According to r²SCAN+rVV10//rev-vdW-DF2, the reaction MoF5* → MoF4* + F* on Mo(110) precovered with 23.2 B per nm² (1.12 nm² cell) (remark: the same calculation in rev-vdW-DF2 missed its lab check on clean surfaces' barriers; the saddle has no imaginary mode on a rigid slab) has a transition-state energy referenced to the vapour-phase reactant of -2.12 eV and a ΔΔE_TS (covered − clean, each vs. gas phase) of 2.32 eV.